{"formula": "tetragonal ZnRh₂Co", "sg": "P4/mmm", "xc": "r2SCAN meta-GGA", "compression modulus [GPa]": 206}
{"formula": "tetragonal PbSiO₄", "sg": "I4₁/amd", "xc": "HSE06 hybrid DFT", "calculated minimum direct energy gap [eV]": 2.00, "calculated band gap in the presence of spin-orbit coupling [eV]": 2.03}